First-principles data

a-SiO₂ with an OH site density of 4.1 sites/nm², reaction O-H* + SiH3Cl → O-SiH2Cl* + H2, 1.45 nm² cell
functional: optB88-vdW//r²SCAN+rVV10
remark: not checked against measurements; one patch of a glass that a learned potential made; the slab has a lower form
ΔE, separated reactants → adsorbed products: -1.02 eV
E(separated products) − E(separated reactants): -0.95 eV
energy of the separated products relative to the separated reactants, with surface annealing: -1.17 eV
E_des of the gaseous product: 0.07 eV

a-TiO₂ with an OH site density of 4.1 sites/nm², reaction O-H* + Hf(OiPr)4 → O-Hf(OiPr)3* + iPrOH (Hf(OiPr)4 = tetraisopropoxohafnium), 1.46 nm² cell
functional: ωB97M-V//r²SCAN+rVV10
remark: not checked against measurements; includes a surface proton's move; one patch of a glass that a learned potential made; the path is probably at a poor site
ΔE, separated reactants → adsorbed products: -2.47 eV
E(separated products) − E(separated reactants): -1.49 eV
energy of the separated products relative to the separated reactants, with surface annealing: -2.01 eV
E_des of the gaseous product: 0.98 eV

loss of one O atom from adsorbed CO₂ to the Ru(0001) surface, leaving CO* and O*, at an oxygen precoverage of 9.8 atoms per nm², 1.02 nm² cell
functional: RPBE//rev-vdW-DF2
remark: not checked against measurements
ΔE of reaction with adsorbates at infinite separation: 0.15 eV

amorphous Al₂O₃ slab carrying 7.2 F atoms per nm² of surface, etch step *AlF2 + *O + HF(g) + H2O(g) → *AlF2-F + *O-H + H2O(g) (HF splitting its H-F bond over AlF2 and O, with H2O as the proton's relay), at a site with one Al that starts bonded to F at 1.65, F at 1.72, O at 1.79 and O at 1.82 Å, 1.11 nm² cell
functional: HSE06-D3(BJ)//r²SCAN+rVV10
remark: not checked against measurements; one patch of a glass that a learned potential made; one site of one small amorphous model; other bonds change too; the surface is metastable, as it has a lower form
net energy change from isolated reactants to isolated products: -0.59 eV
ΔE_rxn (separated reactants → separated products, best site found): -1.94 eV
ΔE (separated reactants → adsorbed products): -1.52 eV

the reaction CH3NC* + O* → CH2NC* + OH* on Co(0001)
functional: r²SCAN+rVV10//rev-vdW-DF2
remark: not checked against measurements
ΔE of reaction with adsorbates at infinite separation: 0.51 eV

decomposition of surface-bound CHC(CF₃)O to surface-bound CC(CF₃)O and hydrogen adatom on Rh(111)
functional: r²SCAN+rVV10//rev-vdW-DF2
remark: not checked against measurements; the slab's lower magnetic state isn't used
ΔE of reaction with adsorbates at infinite separation: -0.11 eV

hydroxylated m-ZrO₂(-111) with 4.5 × 10¹⁴ bridging OH/cm², reaction O-H* + MoO2Cl2 → O-MoO2Cl* + HCl at a full inhibitor layer of butanethiol (bound by BuSH + OH* → C4H9S* + H2O; 3.0 per nm²), less one molecule per cell,, 1.33 nm² cell
functional: HSE06-D3(BJ)//r²SCAN+rVV10
remark: not checked against measurements; the separated products may be too high
E(separated products) − E(separated reactants): -0.76 eV

HCl* → Cl* + H* on Ru/Si-terminated CsCl-type RuSi(110)
functional: optB88-vdW//rev-vdW-DF2
remark: not checked against measurements
ΔE of reaction with adsorbates at infinite separation: -0.72 eV